DFT results

compound & case & functional & remark & result \\
\hline
trivalent Si center back-bonded to two N atoms and one O atom near the Si(001)/Si$_{4}$O$_{5}$N$_{2}$ interface & 4.1 Å into the amorphous Si4O5N2 from interface 1, total charge 0, reaction: Si-H + HF → Si-F + H2 & DFT-r2SCAN & one path at one site in one model; an end point may not be fully relaxed; more than one step, with one saddle converged; not checked against measurements & ΔE‡ (forward) 1.04 eV \\
N vacancy near the Si$_{3}$N$_{4}$/GaN interface, polar faces of GaN & 6.0 Å into the GaN from interface 2, the N face, (000-1), of GaN against Si3N4, total charge +1, reaction: the N vacancy + H2 → 2 H on its cations & DFT-r2SCAN & one path at one site in one model; the H2 is bound to the site; a doubtful saddle; no saddle lies above both ends; not checked against measurements & ΔE‡ (forward) 0.00 eV; reverse barrier 1.86 eV \\
twofold-coordinated N with a dangling bond (bonded to two Si) near the Si$_{2}$N$_{2}$O/Si(001) interface & 4.7 Å into the amorphous Si2N2O from interface 2, total charge 0, reaction: N-H + H′2 → N-H′ + HH′ & DFT-r2SCAN & one path at one site in one model; not checked against measurements & ΔE‡ (forward) 2.72 eV; reverse barrier 2.72 eV; reaction energy 0.00 eV \\
Ge_2Si≡Ge• near SiO$_{2}$ on relaxed Si$_{0.25}$Ge$_{0.75}$(001) & 0.5 Å into the Si0.25Ge0.75 from interface 2, total charge +1, reaction: Ge-H + H on an anion → bare Ge + H2 & DFT-HSE06 & one path at one site in one model; this method missed its lab check & ΔE‡ (forward) 0.65 eV; reverse barrier 0.38 eV; reaction energy 0.27 eV \\
V_O near the a-HfO$_{2}$/a-InGaZnO$_{4}$ interface & 0.8 Å into the amorphous InGaZnO4 from interface 1, total charge +1, reaction: H in the O vacancy → the vacancy + H on a nearby anion & DFT-r2SCAN & one path at one site in one model; may include a change elsewhere in the stack; not checked against measurements & ΔE‡ (forward) 0.86 eV; reverse barrier 0.96 eV; reaction energy -0.10 eV \\
Si dangling bond (backed by three Si) near the interface of HfO2/SiO2 on Si(001) (model 2) & 0.6 Å into the Si from interface 1, the upper (001) face of Si against SiO2, total charge 0, reaction: Si• + H2 → Si-H + H & HISS & one path at one site in one model; the same calculation in HSE06 missed its lab check & ΔE‡ (forward) 1.11 eV \\
non-defect O atom near the interface of a-InGaZn$_{4}$O$_{7}$ with an a-Al$_{2}$O$_{3}$ overlayer & 1.3 Å into the amorphous Al2O3 from interface 2, total charge +1, reaction: O-H → H on another O, sought towards the channel's middle & DFT-r2SCAN & one path at one site in one model; the reactants have a lower arrangement; not checked against measurements & ΔE‡ (forward) 0.24 eV \\
V_O near the a-HfO$_{2}$/a-SiO$_{2}$ interface & 1.2 Å into the amorphous HfO2 from interface 1, total charge +1, reaction: H in the O vacancy → the vacancy + H on a nearby anion & DFT-HSE06 & one path at one site in one model; not checked against measurements & ΔE‡ (forward) 2.98 eV \\
In dangling bond (back-bonded to two As and one O) near the HfO$_{2}$/In-terminated InAs(001) interface & 0.3 Å into the InAs from interface 1, the upper cation-terminated (001) face of InAs against HfO2, total charge 0, reaction: In-H → bare In + H in a nearby bond & DFT-r2SCAN & one path at one site in one model; the bonds that change differ from those named; not checked against measurements & ΔE‡ (forward) 1.38 eV; reverse barrier 0.27 eV; reaction energy 1.12 eV \\
V_O near the a-SiO$_{2}$/a-InGaZnO$_{4}$ interface & 2.2 Å into the amorphous InGaZnO4 from interface 2, total charge 0, reaction: the O vacancy + H2 → 2 H on its cations & r2SCAN+rVV10 & one path at one site in one model; an end point may not be fully relaxed; not checked against measurements & ΔE‡ (forward) 0.88 eV \\
a Ge dangling bond (backed by two O and one Ge) near the interface of GeO2 on Ge(001) (model 2) & 1.1 Å into the amorphous GeO2 from interface 1, total charge 0, reaction: Ge• + H2 → Ge-H + H & LC-ωPBE & one path at one site in one model; not checked against measurements & ΔE‡ (forward) 1.08 eV \\
V_O near the a-HfO$_{2}$/a-In$_{3}$GaZn$_{2}$O$_{8}$ interface & 6.0 Å into the amorphous HfO2 from interface 2, total charge +1, reaction: H in the O vacancy → the vacancy + H on a nearby anion & HISS & one path at one site in one model; may include a change elsewhere in the stack; not checked against measurements & ΔE‡ (forward) 3.04 eV \\
regular Hf-O bond near the a-HfO$_{2}$/a-InGa$_{3}$Zn$_{2}$O$_{8}$ interface & 1.6 Å into the amorphous HfO2 from interface 2, total charge 0, reaction: Hf-O + HF → Hf-F + H-O & DFT-r2SCAN & one path at one site in one model; the start was held apart, and is no minimum; a doubtful saddle; no saddle lies above both ends; more than one step, with one saddle converged; not checked against measurements & ΔE‡ (forward) 0.00 eV \\
(Al2Ga)≡N• dangling bond near the SiO$_{2}$/polar Al$_{0.25}$Ga$_{0.75}$N interfaces & 0.8 Å into the Al0.25Ga0.75N from interface 2, the N face, (000-1), of Al0.25Ga0.75N against SiO2, total charge 0, reaction: N• + H2 → N-H + H & LC-ωPBE & one path at one site in one model; not checked against measurements & ΔE‡ (forward) 0.15 eV; reverse barrier 0.81 eV; reaction energy -0.66 eV \\
a regular O atom near the interface of amorphous Al2O3 on amorphous In3GaZn2O8 & 3.2 Å into the amorphous Al2O3 from interface 1, total charge +1, reaction: O-H → H on another O, sought towards the channel's middle & DFT-r2SCAN & one path at one site in one model; not checked against measurements & ΔE‡ (forward) 0.39 eV; reverse barrier 0.20 eV; reaction energy 0.18 eV \\
a Ga dangling bond (backed by two As and one O) near the interface of Al2O3 on cation-terminated In0.5Ga0.5As(001) & 0.5 Å into the In0.5Ga0.5As from interface 1, the upper cation-terminated (001) face of In0.5Ga0.5As against Al2O3, total charge 0, reaction: Ga• + H2O → Ga-OH + H & RPBE & one path at one site in one model; the released atom ends up bonded, not free; the reactants have a lower arrangement; not checked against measurements & ΔE‡ (forward) 0.97 eV \\
an O vacancy near the interface of amorphous La2O3 on amorphous SiO2 & 1.8 Å into the amorphous La2O3 from interface 1, total charge +1, reaction: H in the O vacancy → the vacancy + H on a nearby anion & HISS & one path at one site in one model; not checked against measurements & ΔE‡ (forward) 2.65 eV; reverse barrier 0.52 eV; reaction energy 2.14 eV \\
V_O near the a-Al$_{2}$O$_{3}$/a-InGaZnO$_{4}$ interface & 2.0 Å into the amorphous Al2O3 from interface 2, total charge +1, reaction: H in the O vacancy → the vacancy + H on a nearby anion & DFT-HSE06 & one path at one site in one model; an end point may not be fully relaxed; not checked against measurements & ΔE‡ (forward) 2.69 eV; reverse barrier 0.58 eV; reaction energy 2.11 eV \\
a regular Si-Si bond near the interface of SiO2 on Si0.75Ge0.25(001) strained to Si & 1.6 Å into the Si0.75Ge0.25 from interface 1, total charge 0, reaction: Si-Si + HF → Si-F + H-Si & DFT-r2SCAN & one path at one site in one model; not checked against measurements & ΔE‡ (forward) 1.95 eV \\
V_O near the orthorhombic Hf$_{0.5}$Zr$_{0.5}$O$_{2}$(100)/amorphous SiO$_{2}$ interface & 5.0 Å into the amorphous SiO2 from interface 1, total charge 0, reaction: Si-Si + H2O → Si-OH + H-Si & r2SCAN+rVV10 & one path at one site in one model; may include a change elsewhere in the stack; the start differs between HSE06 and r2SCAN; not checked against measurements & ΔE‡ (forward) 1.22 eV \\
V_O near the a-Al$_{2}$O$_{3}$/a-InGa$_{3}$Zn$_{2}$O$_{8}$ interface & 1.1 Å into the amorphous InGa3Zn2O8 from interface 1, total charge 0, reaction: the O vacancy + H2 → 2 H on its cations & HISS & one path at one site in one model; not checked against measurements & ΔE‡ (forward) 0.79 eV; reverse barrier 2.04 eV; reaction energy -1.26 eV \\
V_O near the a-HfO$_{2}$/a-InGaZn$_{4}$O$_{7}$ interface & 2.0 Å into the amorphous InGaZn4O7 from interface 2, total charge +2, reaction: H in the O vacancy + H on a nearby anion → the vacancy + H2 & DFT-HSE06 & one path at one site in one model; the H2 is bound to the site; not checked against measurements & ΔE‡ (forward) 1.80 eV; reverse barrier 0.72 eV; reaction energy 1.07 eV \\
a Si dangling bond (backed by two C and one N) near the interface of nitrided SiO2 on 4H-SiC(11-20) & 0.6 Å into the 4H-SiC from interface 2, total charge 0, reaction: Si• + NH3 → Si-NH2 + H & DFT-HSE06 & one path at one site in one model; the bonds that change differ from those named; an end point may not be fully relaxed; not checked against measurements & ΔE‡ (forward) 1.78 eV; reverse barrier 0.54 eV; reaction energy 1.24 eV \\
a regular Si-O bond near the interface of nitrided SiO2 on Si(001) & 0.9 Å into the amorphous SiO2 from interface 1, total charge 0, reaction: among the atoms of Si-O + H2, a step that breaks H-H and forms Si-H and O-H & DFT-r2SCAN & one path at one site in one model; a more direct path may be much lower; a higher saddle may be missing; not checked against measurements & ΔE‡ (forward) 2.93 eV; reverse barrier 0.59 eV \\
a regular O atom near the interface of amorphous HfO2 on amorphous In2O3 & 1.6 Å into the amorphous In2O3 from interface 2, total charge +1, reaction: O-H → H on another O, sought towards the channel's middle & DFT-r2SCAN & one path at one site in one model; the reactants have a lower arrangement; not checked against measurements & ΔE‡ (forward) 0.35 eV; reaction energy -0.24 eV \\
Si$_{0.5}$Ge$_{0.5}$(001)/SiO$_{2}$ interface with Si$_{0.5}$Ge$_{0.5}$ pseudomorphically strained to Si & Si dangling bond (backed by two Si and one Ge, a centre of the Pb family) near the interface, 0.9 Å into the Si0.5Ge0.5 from interface 1, total charge +1, reaction: Si-H + H in a bond of the channel → bare Si + H2 & DFT-r2SCAN & one path at one site in one model; the same calculation in HSE06 missed its lab check & ΔE‡ (forward) 1.10 eV \\
(Ga2Al)≡N• dangling bond near the Si$_{3}$N$_{4}$/polar Al$_{0.25}$Ga$_{0.75}$N interfaces & 0.8 Å into the Al0.25Ga0.75N from interface 2, the N face, (000-1), of Al0.25Ga0.75N against Si3N4, total charge 0, reaction: N• + H2 → N-H + H & HISS & one path at one site in one model; the released atom ends up bonded, not free; more than one step, with one saddle converged; not checked against measurements & ΔE‡ (forward) 0.42 eV; reverse barrier 0.89 eV \\
twofold-coordinated N with a dangling bond (bonded to two Si) near the Si$_{3}$N$_{4}$/Si(001) interface & 1.6 Å into the amorphous Si3N4 from interface 1, total charge 0, reaction: N• + H2 → N-H + H & RPBE & one path at one site in one model; the bonds that change differ from those named; not checked against measurements & ΔE‡ (forward) 1.19 eV; reverse barrier 0.58 eV; reaction energy 0.61 eV \\
silicon dangling bond backed by one germanium, one oxygen and one silicon atom near the interface of HfO$_{2}$/SiO$_{2}$ on Si$_{0.75}$Ge$_{0.25}$(001) strained to the silicon lattice & 0.6 Å into the Si0.75Ge0.25 from interface 1, the upper (001) face of Si0.75Ge0.25 against SiO2, total charge 0, reaction: Si-F + H2O → Si-OH + HF & r2SCAN+rVV10 & one path at one site in one model; more than one step, with one saddle converged; not checked against measurements & ΔE‡ (forward) 3.17 eV; reverse barrier 1.31 eV \\
O vacancy near the a-SiO$_{2}$/monolayer-MoS$_{2}$ interface & 2.5 Å into the amorphous SiO2 from interface 1, total charge +1, reaction: Si-H-Si → Si-Si + H on a nearby anion & r2SCAN+rVV10 & one path at one site in one model; may include a change elsewhere in the stack; not checked against measurements & ΔE‡ (forward) 2.79 eV \\
O dangling bond (backed by three Hf) near the interface of amorphous HfO$_{2}$ on monolayer MoS$_{2}$ & 1.8 Å into the amorphous HfO2 from interface 1, total charge 0, reaction: O-H + H′2 → O-H′ + HH′ & HSE06+D3(BJ) & one path at one site in one model; not checked against measurements & ΔE‡ (forward) 0.89 eV; reverse barrier 0.79 eV; reaction energy 0.09 eV \\
As_2O≡Ga• centre near the interface of Al$_{2}$O$_{3}$ on Ga-terminated GaAs(001) & 0.8 Å into the GaAs from interface 1, the upper cation-terminated (001) face of GaAs against Al2O3, total charge -1, reaction: Ga-H + H in a bond of the channel → bare Ga + H2 & DFT-HSE06 & one path at one site in one model; the H2 is bound to the site; an end point may not be fully relaxed; the path dips below its start; not checked against measurements & ΔE‡ (forward) 0.99 eV; reaction energy 0.87 eV \\